Calculated properties

Ge2InSbTe5 (Cm), +1.5% biaxial strain in the (100) plane; PBE; volume per atom: 33 Å^3/atom
Al3PAs2 (Imm2); MACE-MPA-0 (machine-learned potential); modulus of rigidity (Hill average): 38.94 GPa; aggregate Young's modulus Y (VRH): 102.0 GPa; ν_VRH: 0.309; empirical Vickers hardness estimate: 5.880 GPa; longitudinal sound velocity vl (polycrystalline): 6.610 km s⁻¹; polycrystalline transverse sound velocity: 3.472 km s⁻¹
Sr2TiMnO6 (P4/mmm), -1.2% uniaxial strain along [110]; PET-OMat-S (machine-learned potential) (remark: not the ground state); E(ε) − E(0): 1.323 meV/atom; uniaxial normal stress (compression negative): -3.010 GPa
In6SiS (P-6m2); MACE-MPA-0 (machine-learned potential); enthalpy of formation: 0.1 eV per atom